Computed values

DFT-HSE06 gives a neutral missing Ti atom (VTi) (5-fold site) in Ti<sub>10</sub>Ge<sub>3</sub>Si<sub>3</sub> (#189) (calculated in a cell of 32 atoms) a density of states within about 0.4 eV of the Fermi level of 0.444 states/eV per atom.

DFT-r2SCAN predicts that In<sub>2</sub>Au<sub>5</sub>Ag (#5) has a volume of 18.4 Å³ per atom.

DFT-PBEsol gives Pb<sub>2</sub>SrSe<sub>3</sub> (#71) a hole mass (harmonic mean over directions) of 0.231 m_e, a shear modulus (Hill average) of 27.20 GPa, a Young's modulus (Hill average) of 69.24 GPa, a highest zone-centre vibration of the computed cell of 156.8 cm⁻¹, a Poisson's ratio (Hill average) of 0.273 and a longitudinal speed of sound in a polycrystal of 3.515 km/s.

DFT-PBEsol gives a neutral interstitial H atom (H<sub>i</sub>) in RuBaSbO<sub>6</sub> (#149) (calculated in a cell of 27 atoms) a density of states within about 0.4 eV of the Fermi level of 0.221 states/eV per atom, a spin polarisation near the Fermi level of -36.09 %, a net spin moment of the cell of 7.999 μB and a largest spin moment on one atom of 1.798 μB.